First-principles data

Compound & Symmetry & System & Theory & Remark & Result \\
\hline
ordered Ta$_{0.75}$Nb$_{0.25}$C & I4/mmm, No. 139 & neutral Ta vacancy (V$_\text{Ta}$) (site 2 of 2), calculated in a cell of 32 atoms & LAK & - & near-Fermi-level density of states (DOS, window half-width ≈ 0.4 eV) 0.289 states/eV per atom \\
VC & Immm, No. 71 & - & WC & - & near-Fermi-level density of states (DOS, window half-width ≈ 0.4 eV) 0.541 states/eV per atom \\
bcc Ta & - & Zr on a lattice site (Zr$_\text{Ta}$), 1 out of 32 & rVV10 & - & near-Fermi-level density of states (DOS, window half-width ≈ 0.4 eV) 1.265 states/eV per atom \\
TiMoS2Se2 & P3m1 & neutral Se-on-Mo antisite, 24-atom cell & GFN1-xTB (tight binding) & doubtful: it relaxed to a cell whose proportions differ from the given one's by over 8% & near-Fermi-level density of states (DOS, window half-width ≈ 0.4 eV) 0.648 states/eV per atom \\
EuZn2As2 & P-3m1 & - & PBE+D3(BJ)+U & doubtful & near-Fermi-level density of states (DOS, window half-width ≈ 0.4 eV) 0.047 states/eV per atom; spin polarisation near the Fermi level 58.60 % \\
MoTi$_2$Si$_6$ & C222, No. 21 & W-for-Mo substitution (W$_\text{Mo}$), 1 out of 4 & r2SCAN & - & near-Fermi-level density of states (DOS, window half-width ≈ 0.4 eV) 0.287 states/eV per atom \\
Sn2S2SeTe & P3m1 & In substituting for Sn (next to 3 S and 3 Se), 1 in 8 & PBE+D3(BJ) & - & near-Fermi-level density of states (DOS, window half-width ≈ 0.4 eV) 0.279 states/eV per atom \\
Bi2ScTiO6 & R3 & - & PBE & - & near-Fermi-level density of states (DOS, window half-width ≈ 0.4 eV) 0.303 states/eV per atom \\
TaSiC$_2$ & P6$_3$mc, No. 186 & neutral Ta vacancy (V$_\text{Ta}$), calculated in a cell of 32 atoms & PBEsol & - & near-Fermi-level density of states (DOS, window half-width ≈ 0.4 eV) 0.270 states/eV per atom \\
Si$_2$CGe & P3m1, No. 156 & neutral C vacancy (V$_\text{C}$) (site 1 of 2), calculated in a cell of 32 atoms & LDA & - & near-Fermi-level density of states (DOS, window half-width ≈ 0.4 eV) 0.172 states/eV per atom \\
Hg$_2$PI & R3m, No. 160 & Se-for-P substitution (Se$_\text{P}$), 25% Se substitution & TPSS & doubtful & near-Fermi-level density of states (DOS, window half-width ≈ 0.4 eV) 0.202 states/eV per atom \\
LaB$_5$C & P4mm, No. 99 & neutral C vacancy (V$_\text{C}$), calculated in a cell of 56 atoms & PBE & - & near-Fermi-level density of states (DOS, window half-width ≈ 0.4 eV) 0.195 states/eV per atom \\
TaSnS4 & P-3m1 & neutral Sn vacancy, 24-atom cell & r2SCAN+D3(BJ) & - & near-Fermi-level density of states (DOS, window half-width ≈ 0.4 eV) 0.630 states/eV per atom \\
PdTe & P4$_2$/m, No. 84 & - & r2SCAN & - & near-Fermi-level density of states (DOS, window half-width ≈ 0.4 eV) 0.235 states/eV per atom \\
NiO & Fm$\bar{3}$m, No. 225 & In-for-Ni substitution (In$_\text{Ni}$), 1 out of 16 & PBEsol & not the ground state & near-Fermi-level density of states (DOS, window half-width ≈ 0.4 eV) 0.793 states/eV per atom; spin polarisation near the Fermi level -22.87 %; total magnetization of the cell 20.36 μB; largest single-site spin moment (m$_{max}$) 1.445 μB \\
ordered Sn$_{0.5}$Ge$_{0.5}$ & P3m1, No. 156 & Bi-for-Sn substitution (Bi$_\text{Sn}$) (site 3 of 4), 6.25% Bi substitution & r2SCAN & - & near-Fermi-level density of states (DOS, window half-width ≈ 0.4 eV) 0.155 states/eV per atom \\